Within DD-r2SCANH, Ge3H12GaN (R3m) is found to have a calculated minimum direct energy gap of 7.181 eV. Li2MgZnH6 (R3) (at 6 GPa) was studied in r2SCANh, where its atomic volume equals 8 Å3/atom. Within HSEsol, TaPd2P2 (P-3m1) (remark: without LO-TO splitting) is found to have a highest phonon wavenumber at q = 0 (without LO–TO splitting) of 359 cm-1. Within HSE, Mg2ZnCd3S2Se4 (P1) is found to have a highest Γ-point phonon frequency of the simulation cell of 343.1 cm-1 and an alloy formation enthalpy from the Cmc21 parent compounds MgCd2SSe2 and MgZn2SSe2 of 3.275 meV per atom.